- Ba2GeAs2 in P21/c: the study of doping limits (r2SCAN, against HSE06's band edges) depth of the n-type pinning level below the bottom of the conduction band -0.35 eV, Fermi-level limit for hole doping, measured upward from the top of the valence band -0.55 eV
- BeP$_{2}$Sn in I-42d: the study of doping limits (r2SCAN, against HSE06's band edges) depth of the n-type pinning level below the bottom of the conduction band -0.018 eV, Fermi-level limit for hole doping, measured upward from the top of the valence band -0.07 eV
- InSe in R3m: the study of doping limits (r2SCAN+rVV10, against HSE06's band edges) depth of the n-type pinning level below the bottom of the conduction band -0.70 eV, Fermi-level limit for hole doping, measured upward from the top of the valence band -0.42 eV
- CdO$_{2}$Sr in Pnma: the study of doping limits (r2SCAN, against HSE06's band edges) depth of the n-type pinning level below the bottom of the conduction band -0.80 eV, Fermi-level limit for hole doping, measured upward from the top of the valence band 0.32 eV
- AsIn$_{3}$P$_{2}$ in Cc: the study of doping limits (r2SCAN+rVV10, against HSE06's band edges) depth of the n-type pinning level below the bottom of the conduction band -0.93 eV, Fermi-level limit for hole doping, measured upward from the top of the valence band -0.56 eV
- MgSe$_{3}$Zn$_{2}$ in Cc: the study of doping limits (r2SCAN, against HSE06's band edges) depth of the n-type pinning level below the bottom of the conduction band -0.109 eV, Fermi-level limit for hole doping, measured upward from the top of the valence band -0.15 eV
- SiTe$_{3}$Y in P-31m: the study of doping limits (r2SCAN+rVV10, against HSE06's band edges) depth of the n-type pinning level below the bottom of the conduction band -0.45 eV, Fermi-level limit for hole doping, measured upward from the top of the valence band 0.24 eV
- hexagonal GeSb$_{4}$Te$_{7}$: the study of doping limits (r2SCAN+rVV10, against HSE06's band edges) depth of the n-type pinning level below the bottom of the conduction band 0.534 eV, Fermi-level limit for hole doping, measured upward from the top of the valence band -0.08 eV
- chalcopyrite CuGaTe2 in I-42d: the study of doping limits (r2SCAN, against HSE06's band edges) depth of the n-type pinning level below the bottom of the conduction band 0.609 eV, Fermi-level limit for hole doping, measured upward from the top of the valence band -0.38 eV
- Ag4HgGe2S7 in Cc: the study of doping limits (r2SCAN+rVV10, against HSE06's band edges) depth of the n-type pinning level below the bottom of the conduction band 0.53 eV, Fermi-level limit for hole doping, measured upward from the top of the valence band 0.54 eV
- Cu2ZnIn2S5 in Cm: the study of doping limits (r2SCAN+rVV10, against HSE06's band edges) depth of the n-type pinning level below the bottom of the conduction band 0.30 eV, Fermi-level limit for hole doping, measured upward from the top of the valence band 0.09 eV
- BrCuO$_{2}$Sr$_{2}$ in R-3m: the study of doping limits (r2SCAN, against HSE06's band edges) depth of the n-type pinning level below the bottom of the conduction band 1.12 eV, Fermi-level limit for hole doping, measured upward from the top of the valence band 0.44 eV